Computed values

* Al1 Os1 (No. 221), one I atom captured by the Os monovacancy, I coordination: 8 Al + 6 Os: r2SCAN d$_{min}$(I-Al) 2.81 Å, d$_{min}$(I-Os) 2.98 Å, distance from I to the nearest ideal Os lattice site (vacant) 0.00 Å
* aqueous HO$_2$⁻ oxidizing the Si-Si bond of the silicon model cluster SiH$_3$-SiH$_3$, 2 extra explicit H2O, [etchant] = 1 M, multistep oxidation pathway: ωB97M-V/SMD//B3LYP-D4 (remark: this method missed its lab check) activation free energy at 25 °C (largest rise from the reactants or any earlier minimum) 57.2 kJ mol⁻¹, log10 of the pseudo-first-order Eyring rate constant per bond in s⁻¹ at 25 °C and 1 mol/L etchant 2.8, per-bond log_10(k$_{TST}$/L mol⁻¹ s⁻¹) at 25 °C in the dilute limit 2.8
* amorphous ternary oxide containing indium and gallium in a mole ratio of 2 to 1, hydroxyl's O at interstitial H (charge +1): HSE06 ΔSCF on r²SCAN geometries (remark: a learned potential made the glass; without the cell's charged background, about 0.2 eV higher per unit of positive charge; some sites include a lasting rearrangement of the glass) O 1s core-level shift (CLS) averaged over 33 sites and referenced to the mean O binding energy in the defect-free film 1.45 eV, O 1s core-level binding energy shift relative to the O average in the defect-free film (minimum over 33 sites) 0.82 eV, O 1s core-level shift (CLS) from the mean O 1s BE of the defect-free film, maximum across 33 sites 2.09 eV, mean O 1s core-level binding-energy shift over the 7 sites bonded to 2 In (relative to the O mean in the defect-free film) 1.18 eV, site-averaged oxygen 1s core-electron binding energy shift (ΔCEBE) for the 4 sites bonded to 2 indium and 1 gallium atoms, relative to the oxygen mean in the defect-free film 1.70 eV, mean O 1s core-level binding-energy shift over the 11 sites bonded to 3 In (relative to the O mean in the defect-free film) 1.41 eV
* AlN(10$\bar{1}$0) (clean surface), surface N atom (bonded to 3 Al, and to Si of the adsorbate; 0.1 Å above the adsorbate-free surface's top heavy atom) beside reacted SiH3(NiPr2) (split into C6H16NSi (on Al and N) and H (on Al)), surface coverage 1.08 nm⁻²: r²SCAN on r²SCAN+rVV10 geometries (remark: other products may be lower) ground-state q$_{Bader}$(N) -2.38 e, Bader charge on N in the core-hole state, including the charge of the hole -1.78 e
* 4H-SiC (P63mc), B on C's site next to Be on Si's site, 4H polytype, charge -2, spin 1/2, on the hexagonal site of Si and the quasi-cubic site of C, about Cs symmetry, nucleus: C with 3 Si at 1.84 Å and 1 Be at 1.85 Å, 3.13 Å from the atom with the most spin: PBEsol on HSE06 geometries A$_{iso}$(¹³C) 8.49 MHz, b(¹³C) (where A∥ = a + 2b) 3.01 MHz, Voronoi spin population of the atom 0.029 electrons
* β-ZrF$_4$ ($\bar{1}$11) surface, reaction Zr(NH3)* + NH3(g) → Zr(NH3)2* at a top Zr atom (originally bonded to 6 F), 1.80 nm² supercell: rev-vdW-DF2//r²SCAN+rVV10 (remark: not checked against measurements; a state may be metastable) ligand uptake energy (negative = exothermic) -0.85 eV
* bare W(110), surface W atom (bonded to 10 W, and to 2 C of the adsorbate; 0.1 Å above the adsorbate-free surface's top heavy atom) beside intact adsorbed ZrCp(NMe2)3, coverage 0.88 per nm²: r²SCAN+rVV10 (remark: partly dissociated, with a bond stretched by over 18%) W-W bond length (min) 2.76 Å, largest bond length d(W–W) 3.22 Å, minimum substrate–adsorbate bond length d(W–C) 2.29 Å, maximum bond length r$_{max}$(W–C_ads) 2.60 Å
* P_Co substitutional defect at the coincidence-site interface of B20-type CoSi(001) and N-terminated TiN(111), most favorable segregation site, 1 solute per 1.15 nm², supercell with 6:15 surface cells, rotation angle 0°, in-plane strains in TiN of 1.5% and -2.4%: r2SCAN (remark: an idealized interface, with no sites tried inside the TiN; r2SCAN probably overstates its magnetism; may not be fully relaxed; the host has moments that may be an artifact; the interface was relaxed in a higher electronic state) distance from the P solute to the nearest N atom 1.66 Å, distance from the P solute to the nearest Co atom 2.18 Å, P solute charge from Bader analysis 0.35 e, V$_{Vor}$(P solute) 11.4 Å³